wurtzite GaN (P63mc), interstitial N, charge 0, spin 1/2, about Cs symmetry, nucleus: Ga with 4 N at 1.88 to 1.94 Å, 1.88 Å from the atom with the most spin by HSE06 -> CQ(⁶⁹Ga) 20.8 MHz, ηQ 0.01, integrated spin magnetization in the atom's Voronoi volume -0.004 electrons, l = 0 projected spin population in the atom's PAW sphere -0.004 electrons, p-projected spin magnetization within the atom's PAW sphere -0.009 electrons, d contribution to the site's PAW-sphere spin magnetisation 0.005 electrons
β-Ga2O3 (C2/m), Mn dopant on a Ga site (Mn_Ga), charge 0, spin 2, on the Ga site with 6 O at a mean 2.00 Å, about C1 symmetry, nucleus: Ga with 4 O at 1.81 to 1.87 Å, 3.35 Å from the atom with the most spin by PBEsol on HSE06 geometries -> CQ(⁶⁹Ga) -16.6 MHz, integrated spin magnetization in the atom's Voronoi volume 0.008 electrons